## α-cristobalite SiO2(101) with 4.9 single silanols per nm², reaction O-SiMe(OMe)2* + H2O → O-SiMe(OH)(OMe)* + MeOH (co-reactant's ligand exchange; following O-H* + SiMe(OMe)3 → O-SiMe(OMe)2* + MeOH; the grafted Si is bonded to one O of the surface), 1.63 nm² cell
r2SCAN+rVV10 results
zero-point energy correction to the activation barrier from the adsorbed state: -0.08 eV
zero-point vibrational energy (ZPVE) correction to the transition state energy with respect to the isolated reactants: 0.04 eV
ZPE correction to E_ads (before reaction): 0.12 eV
ΔE_ZPE of reaction, separated products minus separated reactants: 0.05 eV